At the DFT (PBE) level, Mn_Ni in C15 Ni2Ca (with 25% manganese) shows a density of states within about 0.4 eV of the Fermi level of 0.636 states/eV per atom, a spin polarisation near the Fermi level of -13.70 %, a net spin moment of the cell of 3.983 μB and a largest spin moment on one atom of 3.284 μB.

At the DFT (PBEsol) level, Ni3Pt4 (space group Cm, No. 8) shows a density of states within about 0.4 eV of the Fermi level of 1.455 states/eV per atom, a spin polarisation near the Fermi level of -39.67 % and a largest spin moment on one atom of 0.771 μB.

At the DFT (PBEsol) level, a neutral Nb vacancy (site 1 of 3) in NbVN2 (space group P-6) (36-atom cell) shows a density of states within about 0.4 eV of the Fermi level of 0.237 states/eV per atom.

At the DFT-LDA level, PbNbS2 (space group P63/mmc, No. 194) shows a density of states within about 0.4 eV of the Fermi level of 0.295 states/eV per atom.

At the RPBE level, neutral V_Te in TiBeCTe (space group R3m, No. 160) (28-atom simulation cell) shows a density of states within about 0.4 eV of the Fermi level of 0.447 states/eV per atom.

At the r2SCAN meta-GGA level, vanadium substituting for titanium in FeB-type TiSi (with 12.5% vanadium) shows a density of states within about 0.4 eV of the Fermi level of 0.424 states/eV per atom.

At the optB86b-vdW level, O_N (site 6 of 6) in TiZr3Hf2N6 (space group P3m1, No. 156) (with 5.56% oxygen) shows a density of states within about 0.4 eV of the Fermi level of 0.339 states/eV per atom.

At the DFT (PBEsol) level, neutral H_i in Zr2NbHfO8 (space group Fmm2, No. 42) (24-atom simulation cell) (remark: doubtful) shows a density of states within about 0.4 eV of the Fermi level of 0.186 states/eV per atom.